Simulation summary

Q: What does PBEsol give for B solute occupying an interstice in the Σ9 (114)/[1-10] symmetric tilt GB of bcc W (0 K tensile test normal to the grain boundary with no lateral cell relaxation, one B atom for every 0.21 nm² of boundary, 34-site bicrystal model measuring 4.5 Å in its narrowest direction with a boundary every 13 Å) (remark: not checked against measurements)?
A: The relative change in theoretical tensile strength from the clean GB is 31.8 %.